First-principles data

We ran DD-r2SCANH with spin-orbit coupling on CuMg14AlO16 (space group #47) and found that its theoretical Eg is 4.50 eV.